First-principles data

Formula  Case  Theory  Remark  Result
Co_5 adsorbed on TMS-functionalized α-cristobalite SiO2(101) (2.4 O-TMS and 2.4 OH groups per nm²)  lowest total energy among the structures sampled, no cluster-surface reaction  rev-vdW-DF2  the same calculation in r2SCAN+rVV10 missed its lab check; may include a change of the surface itself; an atom lies within the surface; rests on an intact structure that is metastable against reacting with the surface  per-atom dissociation energy of the supported cluster into isolated adatoms 2.12 eV; detachment energy of one atom to an isolated adatom 2.71 eV; excess energy per atom relative to the bulk metal 2.47 eV; average binding energy per atom of the supported cluster, free-atom reference (positive = bound) 2.70 eV; fragmentation energy, N → 3 + 2 atoms, both fragments adsorbed 2.88 eV
a 4-atom Fe cluster on bare rutile TiO2(110)  lowest form found, unreacted with the surface  r2SCAN+rVV10  this method missed its lab check; depends on the slab's thickness  per-atom dissociation energy of the supported cluster into isolated adatoms 0.49 eV; detachment energy of one atom to an isolated adatom 0.79 eV; excess energy per atom relative to the bulk metal 1.57 eV; average binding energy per atom of the supported cluster, free-atom reference (positive = bound) 3.32 eV; fragmentation energy, N → 2 + 2 atoms, both fragments adsorbed 0.78 eV
3-atom niobium cluster supported on clean CoSi2(111) with Si-Co-Si trilayer termination  lowest total energy among the structures sampled, no cluster-surface reaction  r2SCAN+rVV10  this method missed its lab check; a much lower form counts as reacted only by a slightly stretched bond; rests on an intact structure that is metastable against reacting with the surface  per-atom dissociation energy of the supported cluster into isolated adatoms -0.88 eV; detachment energy of one atom to an isolated adatom -0.18 eV; excess energy per atom relative to the bulk metal 0.10 eV; average binding energy per atom of the supported cluster, free-atom reference (positive = bound) 6.66 eV
a 3-atom Zn cluster on monolayer WS2  lowest form found, unreacted with the surface  rev-vdW-DF2  the same calculation in r2SCAN+rVV10 missed its lab check  per-atom dissociation energy of the supported cluster into isolated adatoms 0.12 eV; detachment energy of one atom to an isolated adatom 0.27 eV; excess energy per atom relative to the bulk metal 0.84 eV; average binding energy per atom of the supported cluster, free-atom reference (positive = bound) 0.27 eV